DFT results

* TiWB₂ [Amm2]: MS-B86bl theoretical band gap 0.00 eV
* InGaPSb [P3m1], (11-20) facet, 8.4 Å film: DFT (LDA) theoretical band gap 0.93 eV
* MgSeO₃ [Pnma], (100) facet, 5.9 Å film: DFT-PBEsol theoretical band gap 3.41 eV
* GaAl₃P₃As [P3m1], (11-20) facet, 7.8 Å film: hybrid DFT (HSE06) theoretical band gap 2.55 eV
* PdSnS₄ [P2/m]: PBEsol+DMFT theoretical band gap 0.70 eV
* Ni₅O₈ [C2/m]: hybrid DFT (HSE06) (remark: not the ground state) theoretical band gap 1.63 eV
* Y₃Sc₇ [C2/m], (010) facet, 9.4 Å film: hybrid DFT (HSE06) theoretical band gap 0.00 eV
* ordered Ba₀.₈Ca₀.₂Te [R-3m]: hybrid DFT (HSE06) theoretical band gap 2.23 eV
* MgAg₂Cu, (100)-oriented film, about 10 Å thick ({110} on the underlying tetragonal axes), with Au for the outermost Ag: hybrid DFT (HSE06) theoretical band gap 0.00 eV
* GaN, (110) film, about 8 Å thick: HSEsol theoretical band gap 0.19 eV
* EuHg [Pm-3m], (110) facet, 10.7 Å film: DFT (r2SCAN) theoretical band gap 0.00 eV
* Ni₆Zn₈Ga [R-3], (0001) facet, 9.7 Å film: hybrid DFT (HSE06) theoretical band gap 0.00 eV